r2SCAN run on C2InSZr4(11-20) slab (P-6m2), 5.0-Å-thick slab finished: density of states within about 0.2 eV of the Fermi energy = 0.643 states/eV per atom
HSE06 run on Al4Co3Ni2Ru3(1 0 0) slab (P2/m), 6.1-Å-thick slab finished: density of states within about 0.2 eV of the Fermi energy = 0.290 states/eV per atom, electron spin polarization in an energy window around E_F = 8.52 %, largest atomic spin magnetic moment = 1.806 Bohr magnetons
PBEsol run on Mg3Ni4Ti(1 1 0) slab (P4/mmm), 6.3-Å-thick slab finished: density of states within about 0.2 eV of the Fermi energy = 0.690 states/eV per atom
r²SCAN+SOC run on Ni3WZn2 (P4/mmm) finished: density of states within about 0.2 eV of the Fermi energy = 0.541 states/eV per atom
r2SCAN run on gamma-MoNi3(0 0 1) slab, 13.2-Å-thick slab finished: density of states within about 0.2 eV of the Fermi energy = 0.751 states/eV per atom
HISS run on Au4BiPd4, (100) thin film, ~9 Å thick, indexed on the ordered crystal's axes finished: density of states within about 0.2 eV of the Fermi energy = 0.368 states/eV per atom
r2SCAN run on FeV2(10-10) slab (P-3m1), 14.0-Å-thick slab finished: density of states within about 0.2 eV of the Fermi energy = 0.730 states/eV per atom
r²SCAN+D3(BJ) run on Heusler Pd2SnTi(1 1 0) slab, 9.0-Å-thick slab finished: density of states within about 0.2 eV of the Fermi energy = 0.822 states/eV per atom
LDA run on CrP2, (100) thin film, ~7 Å thick finished: density of states within about 0.2 eV of the Fermi energy = 0.575 states/eV per atom
r2SCAN run on Cu(0001) slab (R-3m), 12.4-Å-thick slab finished: density of states within about 0.2 eV of the Fermi energy = 0.309 states/eV per atom
optPBE-vdW run on Ba2NbO4 (I4/mmm), (001) surface, 19.8 Å film finished: density of states within about 0.2 eV of the Fermi energy = 0.455 states/eV per atom
r²SCAN+SOC run on BaCa2Zn2Ga2 (R-3m), (11-20) surface, 11.4 Å film finished: density of states within about 0.2 eV of the Fermi energy = 0.503 states/eV per atom